DFT results

Task: estimate the GFN1-xTB (tight binding) result for B2NAs (P-4m2, #115) (biaxially strained by +2% in the (100) plane).
Answer: volume per atom 9.9 Å³ per atom

Q: What does PET-OMAD-S (machine-learned potential) give for Na4ICl3 (Pm-3m, #221)?
A: The G_VRH is 12.65 GPa, the modulus of elasticity (Hill average) is 31.79 GPa, the highest Γ-point phonon frequency of the simulation cell is 230.1 cm-1, the ΔE_mix vs. Fm-3m NaCl and Fm-3m NaI is 51.14 meV atom⁻¹, the isotropic Poisson ratio (VRH) is 0.256 and the longitudinal acoustic velocity (polycrystalline average) is 3.802 km/s.

Q: What does DFT-PBEsol give for hexagonal close-packed magnesium?
A: The ρph(300 K) in the ab plane is 3.985 micro-ohm cm, the c-axis electron-phonon resistivity at 300 K is 3.541 micro-ohm cm, the dimensionless electron–phonon coupling λel-ph is 0.242 and the electron mean free path at 300 K is 26.20 nm.
Experimentally, it has a resistivity of 4.5 μΩ cm (hcp, in the basal plane, 293 K), a resistivity of 3.78 μΩ cm (single crystal, along c, 293 K) and an electron–phonon coupling constant of 0.35 (empirical, from tunnelling, Tc and specific heat).

Task: estimate the PBE0@PBE result for YGaN2 (P-4m2, #115) (biaxially strained by -3% in the (001) plane).
Answer: calculated lowest direct bandgap 3.745 eV